compound, case, functional, remark, F 1s binding energy shift with respect to the mean F bonded to C in the free C4F6 molecule (4 atoms) [eV]
bare monoclinic HfO2(-111), "F atom (bonded to C; F-C 1.36 Å; one of 4 alike) of intact adsorbed hexafluorobutadiene, coverage 0.76 per nm²", PBEsol ΔSCF on r2SCAN+rVV10 geometries, "not checked against measurements; at best metastable, as a reacted form is lower", -2.18